rutile germanium dioxide (space group P42/mnm, tetragonal), Ge-site Pt; r2SCAN with HSE06 band edges (remark: such peaks were too low in GaN); luminescence peak if a centre of charge +1 captures an electron radiatively: 2.19 eV
Si(100)-(2×1)-H phase with all dimers doubly occupied as H–Si–Si–H, gain peak (mostly the symmetric C-H stretch of CH3 bonded to C) in the infrared difference spectrum (after less before, reacting groups only, field normal to the surface, 20 cm-1 line width) of the step Si-H* + Hf(MeCp)2Me(OMe) → Si-Hf(MeCp)2(OMe)* + CH4, A_cell = 1.2 nm²; r2SCAN+rVV10 (remark: the product may have lower forms); harmonic wavenumber: 3015 cm-1
monoclinic HfO2 (space group P21/c), Ta on Hf's site next to interstitial H, charge +1, spin 1/2, about C1 symmetry, nucleus: Ta with 7 O at 2.06 to 2.19 Å and 1 H at 2.35 Å, part of the defect and with the most spin; PBEsol on HSE06 geometries (remark: this charge is never the stable one); spin density integrated over the atom's Voronoi cell: 0.571 electrons
Ti3AlC(001)/a-HfO2/Ti3AlC(001) MIM structure, Al atom (bonded to 1 O at 1.90 Å and 7 Ti at 2.61 to 3.11 Å; 3.2 Å from the defect's centre; in the electrode's outer plane) at Al on Hf's site (2.9 Å into the amorphous HfO2 from the electrode's outer plane) in a stack; LAK ΔSCF on r2SCAN geometries (remark: atoms' shifts narrowly missed their lab check; one small model of the interface; includes a wider rearrangement of the stack; the stack's own moments are left out); Fermi-level-referenced Al 2p binding energy (calibrated with one measured line): 72.53 eV
gaseous Mg(SMe)2, name: bis(methanethiolato)magnesium; binary-encounter-Bethe (BEB) theory on G0W0 levels//ωB97X-D3(BJ) (remark: not checked against measurements); total electron impact ionisation cross-section at 70 eV: 17.8 Å²; total electron impact ionisation cross-section at 100 eV: 16.6 Å²; total electron impact ionisation cross-section at 200 eV: 12.3 Å²; total electron impact ionisation cross-section at 500 eV: 6.86 Å²; total electron impact ionisation cross-section at 1000 eV: 4.07 Å²
thermal atomic layer deposition of MoSi2 on the Si-terminated (10-11) surface of hexagonal MoSi2 using MoI4 followed by SiH2I2, doses: 10 Pa for 2 s then 100 Pa for 10 s, with 5 s purges; a mean-field microkinetic model on RPBE//rev-vdW-DF2 (worse than guessing on published processes) (remark: this model missed its lab check; growth from the precursor alone may be false; saturation is unsure, as dense layers rebuild the surface; no growth of MoSi2; that may be false, as this functional puts deposition too far uphill; not yet steady); net Mo GPC at 100 °C: 0.026 atoms/nm²; net Si GPC at 100 °C: 0.010 atoms/nm²
decomposition of surface-bound HCHO to surface-bound HCO and H on Mo(110) with 4.5 coadsorbed N(CH3)2 per nm², lateral cell area: 1.12 nm²; harmonic transition-state theory on optB88-vdW//rev-vdW-DF2 (remark: the same calculation in rev-vdW-DF2 missed its lab check on clean surfaces' barriers; the layer rearranges into a higher form than its reference, and a lower one may exist; any barrier to entering the layer is left out); log10 of the reactive uptake coefficient at 300 °C, excluding site blocking by the layer: 0.0
hydroxylated α-cristobalite SiO2(101) (single silanols, 4.9 OH/nm²), reaction O-SnCl3* + NH3 → O-SnCl2(NH2)* + HCl (co-reactant's ligand exchange; following O-H* + SnCl4 → O-SnCl3* + HCl; the grafted Sn is bonded to one O of the surface), lateral cell size 1.63 nm²; HSE06-D3(BJ)//r2SCAN+rVV10 with a CCSD(T) cluster correction (remark: r2SCAN+rVV10 missed its lab check on barriers; a lower path may exist); activation energy from the adsorbed state: 1.48 eV; ΔE‡ relative to separated reactants: 0.18 eV; reverse barrier from the adsorbed products: 0.13 eV; overall activation energy (maximum energy increase from any state to any later state, including desorption): 1.75 eV
bare InP(110), O atom (in O3Ru; bonded to Ru, and to In of the surface) of reacted RuO4 (split into O3Ru (on In and P) and O (on In and P)), coverage 0.68 per nm²; r2SCAN on r2SCAN+rVV10 geometries (remark: other products may be lower); O Bader charge (ground state): -0.81 e
single F atom adsorbed on monolayer 1T-PtSe2; rev-vdW-DF2 (remark: not checked against measurements); E_ads (vs. isolated atom, negative = bound): -2.412 eV
SiBr3 adsorbed on Sc/Si-terminated ScSi(010) (axes c < a < b); rev-vdW-DF2; d(Br_ads–Sc_surf), shortest: 2.72 Å; d(Si_ads–Sc_surf), shortest: 2.69 Å; longest bromine-silicon bond length in the adsorbate: 2.65 Å
unterminated amorphous InGaZnO4, recoil ejection of O from the surface, 7.416 eV primary knock-on atom O, 0.38 Å deeper than the outermost atom, 2 O–Ga bonds to the slab, directed along the normal toward vacuum, 1.16 nm² cell, 0 K, one simulation; r2SCAN molecular dynamics (remark: a learned potential made the glass); potential energy gained by the system at time 5.94 fs: 1.82 eV; potential energy gained by the system at time 13.4 fs: 4.44 eV; potential energy gained by the system at time 23.64 fs: 5.39 eV; potential energy gained by the system at time 33.7 fs: 5.80 eV; potential energy gained by the system at time 49.91 fs: 6.18 eV; potential energy gained by the system at time 65.3 fs: 6.34 eV
an extra Mo atom in amorphous sp²-bonded BN, charge 0, mean over cells' lowest sites; DFT-r2SCAN (remark: this method missed its lab check; the glass is a bond-switching model); nearest-neighbour distance from Mo: 2.07 Å
aqueous [Au(NO3)(OH)(H2O)2]⁺, square planar, singlet, ligand bound by 1 O; ligand, in any protonation state: nitrate; ωB97M-V/SMD//B3LYP-D4 with no outer waters; intrinsic atomic orbital partial charge on gold: 1.52 e; IAO charge on the NO3 ligand: -0.59 e; mean IAO fragment charge per aquo ligand: 0.25 e; IAO charge on the hydroxide ligand: -0.42 e; IAO partial charge of the most positively charged hydrogen atom: 0.470 e
rock-salt magnesium oxide, B–N complex (B(Mg)–N(O)), charge -1, spin 1/2, about Cs symmetry, nucleus: O with 5 Mg at 1.97 to 2.05 Å, 2.89 Å from the atom with the most spin; DFT-HSE06 (remark: this charge is never the stable one); ¹⁷O isotropic hyperfine coupling constant: -35.1 MHz; axial component of the ¹⁷O hyperfine tensor, (A∥ − A_iso)/2: -4.28 MHz; CQ(¹⁷O): 1.64 MHz; η_EFG: 0.06; spin density integrated over the atom's Voronoi cell: 0.039 electrons; s-orbital spin population in the atom's PAW sphere: 0.004 electrons
clean TiN(100) slab, surface Ti atom (bonded to 5 N, and to Ga of the adsorbate; 0.1 Å below the adsorbate-free surface's top heavy atom) beside intact adsorbed GaCl3, adsorption density 0.86 nm⁻²; r2SCAN+rVV10 (remark: partly dissociated, with a bond stretched by over 18%; at best metastable, as a reacted form is lower); Ti-N bond length (min): 2.04 Å; longest Ti–N bond: 2.12 Å; Ti–Ga bond length to the adsorbate: 2.98 Å
corundum (alumina), C–Hf complex (C(O)–Hf(Al)), charge +1, atom: Hf with 5 O at 1.97 to 2.20 Å and 1 C at 2.17 Å, part of the defect; HSE06 ΔSCF on r2SCAN geometries (remark: such values missed their lab check, which had only other elements; the frozen core may make Hf's shifts 10 to 20% too large); Hf 4f XPS chemical shift vs. Hf on the Al site (q = +1): -0.86 eV
a-GaZnO (Ga:Zn = 1:1), O atom (bonded to 2 Ga and 2 Zn; to 1 Ga and 2 Zn without the defect; 3.14 Å from the defect) at an O vacancy (charge +2; the missing O was bonded to 2 Ga and 1 Zn; nearest metals Zn at 1.8 Å, Ga at 2.0 Å, Ga at 2.4 Å, Ga at 3.0 Å and Zn at 3.2 Å); DFT-r2SCAN (remark: such values missed their lab check; a learned potential made the glass); C_Q(¹⁷O): 2.43 MHz; quadrupolar asymmetry: 0.80
β-Si3N4(0001) with NH2 and NH coverages of 6.0 and 6.0 nm⁻², band of the N-H stretch of weakly hydrogen-bonded NH bonded to two Si (one mode per cell) at the reacting site after the step N-H* + HfCl4 → N-HfCl3* + HCl, A_cell = 1.5 nm²; r2SCAN+rVV10 (remark: the product may have lower forms); bond length averaged over the stretching bonds: 1.014 Å; longitudinal Cartesian force constant between the bonded atoms: 40.6 eV/Å²; d(H···N): 2.38 Å
MFM capacitor at V = 0 (film: Pca21 Hf0.5Zr0.5O2 (111), both electrodes: Ru (0001)), 6 cation planes thick, ordered alloy, hcp Ru strained to fit the film, abrupt single-domain model, polarization counted from cubic fluorite, with Mo in place of all the outermost cations and 1 O added for each outermost cation at its top interface, polarized away from the top interface; LDA on r2SCAN+rVV10 geometries (remark: not checked against measurements); electric field in the film perpendicular to the interfaces (positive in the polarisation direction): -2.4 MV/cm
amorphous mixed oxide of indium, gallium and zinc in the atomic proportions 1:3:2, O atom (bonded to 1 In, 1 Ga and 1 Zn; 2.78 Å from the defect) at an O vacancy (charge 0; the missing O was bonded to 2 Ga and 1 Zn; nearest metals Ga at 1.7 Å, Ga at 1.7 Å, Zn at 2.8 Å, Ga at 3.2 Å and Ga at 3.3 Å); LAK on r2SCAN geometries (remark: such values missed their lab check; a learned potential made the glass); C_Q(¹⁷O): 4.78 MHz
hydroxylated hexagonal La2O3(0001), with 10.0 OH per nm², band of the bend of OH bonded to Hf and two La (the highest in wavenumber of 3 such; one mode per cell) at the reacting site before the step O-H* + O-HfCl3* → (O)2HfCl2* + HCl (earlier: HfCl4 binds at O-H and loses Cl as HCl), 1.2 nm² cell; DFT-PBEsol (remark: not checked against measurements; one of several forms of this termination); infrared band strength per cell for out-of-plane polarisation: 31 km/mol
Al(CH3)3* → Al(CH3)2* + CH3* step on a mixed Al/Sc-terminated Al3Sc(111) slab carrying 3.0 co-adsorbed Cp per nm², lateral cell area: 2.03 nm²; r2SCAN+rVV10//rev-vdW-DF2 (remark: the same calculation in rev-vdW-DF2 missed its lab check on clean surfaces' barriers; the surface itself rearranges; may include a further rebuilding of the surface); activation energy from the adsorbed reactant: 0.63 eV; activation barrier for the back reaction starting from separately adsorbed products: 1.11 eV; transition-state energy referenced to the vapor-phase reactant: 0.03 eV
amorphous Ga2O3 (a-Ga2O3), O atom (neighbours Ga at 1.84 Å (which has 4 O), Ga at 1.99 Å (4 O), Ga at 2.03 Å (5 O)), defect-free, melt-quenched sample 5, broadened by 1 eV, energy scale aligned to the experimental peak of ZnO; r2SCAN with half a core hole (remark: such values missed their lab check; a learned potential made the glass); oxygen K-edge photoabsorption onset (defined by σ reaching 0.25 Mb): 532.30 eV; centroid energy of the O K-edge absorption spectrum between 528 and 548 eV: 538.93 eV; energy position of peak 1 of 2 in the O K-edge X-ray absorption near-edge structure: 534.0 eV; hν at the 2nd of 2 O K-edge absorption maxima: 539.4 eV
monoclinic ZrO2 (space group P21/c), N on O's site next to Nb on Zr's site, charge +1, spin 1/2, on the O site with 3 Zr at a mean 2.09 Å, about C1 symmetry, nucleus: Zr with 6 O at 2.06 to 2.25 Å and 1 N at 2.19 Å, 2.19 Å from the atom with the most spin; DFT-HSE06 (remark: hardly checked against measurements for such a metal; this charge is never the stable one; the isotropic part lacks core polarization); axial hyperfine parameter b of ⁹¹Zr (defined by A∥ = a + 2b): -1.23 MHz
elementary step HCHO* → CH2* + O* on EtCp-covered Rh(111) (1.9 EtCp nm⁻²), lateral cell area: 1.57 nm²; rev-vdW-DF2 (remark: this method missed its lab check on clean surfaces' barriers; the clean surface's cell may differ in width); ΔETS relative to the clean surface (gas-phase reference for both): 0.04 eV
(110) facet of ZnF2, reaction Zn* + 2 F* + THF(g) → Zn vacancy + ZnF2(THF)(g) at a top Zn atom (originally bonded to 5 F), A = 1.65 nm² per surface cell; rev-vdW-DF2//r2SCAN+rVV10 (remark: not checked against measurements); overall reaction energy per atom removed: 2.37 eV
a-InGaO (In:Ga = 1:5), In atom (neighbours O at 2.15, 2.18, 2.18 and 2.25 Å; H at 1.68 Å; nearest metal Ga at 2.84 Å; 1.68 Å from the defect) at an O vacancy holding one H (charge -1; as H on metal; the missing O was bonded to 1 In and 2 Ga; nearest metals Ga at 1.4 Å, Ga at 1.6 Å, In at 2.4 Å, Ga at 2.8 Å and Ga at 3.4 Å); LAK on r2SCAN geometries (remark: such values missed their lab check, which had only other elements; a learned potential made the glass; metals trap two of the electrons, and in HSE06 such forms are almost never as stable as charge +1); ¹¹⁵In NQCC (C_Q): -407 MHz; quadrupolar asymmetry: 0.30
4H-SiC (space group P63mc), Cl on C's site next to interstitial N, 4H polytype, charge -1, spin 1/2, on the hexagonal site of C, about Cs symmetry, nucleus: Si with 4 C at 1.84 to 1.90 Å and 1 Si at 2.51 Å, 2.51 Å from the atom with the most spin, mean of 2 alike; DD-PBE0 on HSE06 geometries; spin density integrated over the atom's Voronoi cell: 0.043 electrons
rutile (titanium dioxide), Ti-site Pt, charge -2, atom: O with 2 Ti at 1.89 Å and 1 Pt at 2.05 Å, 2.1 Å from the defect; PBEsol ΔSCF on r2SCAN geometries (remark: such values missed their lab check; the ground state's spin is unsure; less sure, as charge may have moved towards the hole); O 1s core-level binding energy shift from the defect-free crystal: 0.34 eV
rock-salt Al0.75Sc0.25N co-doped with 2.08 at.% Mg and 2.08 at.% Hf (cation basis), fully relaxed Al34Sc12HfMgN48 supercell, one special quasi-random structure; DFT-PBEsol (remark: the same calculation in r2SCAN+rVV10 missed its lab check); energy relative to the wurtzite phase: 64.4 meV per formula unit
germanium-I, Bi-vacancy complex (Bi(Ge)–v(Ge)), experimental lattice parameters, q = 0, S = 1/2, approximately Cs symmetry; DD-PBE0 on HSE06 geometries (remark: probably depends on the cell's size; sensitive to the k-mesh); combined contribution of all bismuth atoms to the net spin magnetisation: 0.00 electrons; combined contribution of all germanium atoms to the net spin magnetisation: 1.00 electrons